First-principles data

Formula & Symmetry & Case & Method & Remark & Result \\
\hline
rhombohedral CuGeAsS & R3m & - & HSE & doubtful & computed bandgap 0.38 eV \\
trigonal AlAgS2 & P3m1 & Sn incorporated on the S sublattice (4-fold site), substituted fraction x = 1/18 & AM05 & doubtful: it includes the strain energy of another functional's geometry & substitution energy 3.57 eV \\
orthorhombic Ti2N2O(010) surface & Cmc2_1 & film thickness 6.0 Å & HSE & - & electron affinity χ 2.21 eV \\
hexagonal AuCs3O(10-10) surface & P6_3/mmc & film thickness 13.4 Å & GGA-PBEsol & - & specific surface energy 0.08 J/m2 \\
hexagonal Rb2GeF6 & P6_3mc & neutral native Rb interstitial, 36-atom supercell, referenced to the pure elements & LDA & doubtful: it includes the strain energy of another functional's geometry & formation enthalpy 0.27 eV \\
Zr4Pt4SnGeSi2 & Pm & - & r²SCAN & - & CBM effective mass 1.05 m_e \\
cubic Fe11Ge5 & Pm-3m & - & r2SCAN+rVV10 & - & N(E) within ~0.4 eV of EF 0.715 states/eV per atom; near-EF spin polarization -42.88 %; largest local magnetic moment (spin contribution) 2.850 Bohr magnetons \\
tetragonal PdW2 & P4/nmm & - & GGA-PBEsol & - & a-axis lattice constant 3.211 Å; c-axis length 8.882 Å; ρ 17.19 g cm⁻³; avg. NN distance rNN 2.692 Å; average distance between W and its 8 nearest neighbours 2.724 Å \\
orthorhombic Pt2Co2LaSi & Cmmm & - & GGA-PBEsol & - & volume per atom 15.6 A^3/atom \\
Mg2Ge2PAs3 & C2 & Sn substituting for Ge, 1 in 8 & r2SCAN+D3(BJ)-ATM+SOC & doubtful: it includes the strain energy of another functional's geometry & substitution energy -0.09 eV \\
tetragonal InNi6V & P4/mmm & - & r²SCAN & doubtful: the average over energy may be far from the value at the Fermi level itself, and can even change the other way & N(E) within ~0.4 eV of EF 0.642 states/eV per atom \\
trigonal InSiTe3 & P-31m & Tl incorporated on the Si sublattice, substituted fraction x = 1/6 & rVV10 & - & computed ε(lowest unoccupied) − ε(highest occupied) 0.000 eV \\